Calculated properties

InGaZnO4 (amorphous, quench rate = 3 K/ps), O atom (bonded to 2 In and 1 Ga; to 2 In and 2 Ga without the defect; 2.53 Å from the defect) at an O vacancy holding one H (charge -1; as H on metal; the missing O was bonded to 3 Ga; nearest metals Ga at 1.9 Å, Ga at 2.4 Å, Ga at 2.5 Å, Ga at 2.7 Å and Zn at 3.4 Å) / HSE06 on r²SCAN geometries (remark: such values missed their lab check; a learned potential made the glass; it may ionize in a larger cell; metals trap two of the electrons, and in HSE06 such forms are almost never as stable as charge +1) / quadrupole coupling C_Q of ¹⁷O: 4.24 MHz